Computed values

r2SCAN meta-GGA predicts that in-plane Ga diffusion at the Rh(111)/TiN(111) coincidence interface (Ti-terminated TiN) (lattices matched 16:13 by surface cells, in-plane rotation 13.9°, TiN lattice strained to fit by -0.4% and -0.4%) (remark: this method missed its lab check; an idealized interface; metastable, as the host can rebuild around the defect) has an energy of the pair of substitutional Ga and a vacancy on Rh sites above the most stable state of Ga there of 1.36 eV.